First-principles data

- SiS2-type BeCl2, temp. 600 K: r²SCAN+rVV10 median MFP of heat-carrying phonons 3.2 nm, median group speed of heat-conducting phonon modes 4.0 km s⁻¹, median τ_ph (heat carriers) 0.91 ps